First-principles data

r²SCAN+rVV10 run on amorphous Si3N4 surface with 4.3 NH2 nm⁻² and 4.3 NH nm⁻², reaction N-[C2H6ClSi]* + Ru(EtCp)2 → N-Ru(EtCp)* + [C2H6ClSi]EtCp (Ru(EtCp)2 = bis(ethylcyclopentadienyl)ruthenium) at a full inhibitor layer of dichlorodimethylsilane (bound by SiMe2Cl2 + H* → SiC2H6Cl* + HCl; 2.6 per nm²), less one molecule per cell,, surface cell area 1.16 nm² (remark: not checked against measurements; from a constrained structure, not a true saddle; its edge-sharing tetrahedra may be unusually reactive; one patch of a glass that a learned potential made; the slab has a lower form) finished: transition-state energy (relative to the separated reactants) = 5.11 eV, activation barrier (from the adsorbed state) = 6.04 eV